When PdCaF₆ (Fm3̄m) is calculated with DFT (PBEsol) (remark: without LO-TO splitting), the highest zone-center phonon frequency is 624 cm-1.
We ran DFT (PBEsol) on AlBa₂AsO₆ (Fm3̄m) (remark: without LO-TO splitting) and found that its highest zone-center phonon frequency is 666 cm-1.
When K₄SiGeP₄ (I222) is calculated with SevenNet-0 (machine-learned potential) (remark: without LO-TO splitting), the highest zone-center phonon frequency is 409 cm-1.
We ran SevenNet-0+D3(BJ) (machine-learned potential) on LuSeCl (F-43m) (remark: without LO-TO splitting) and found that its highest zone-center phonon frequency is 194 cm-1.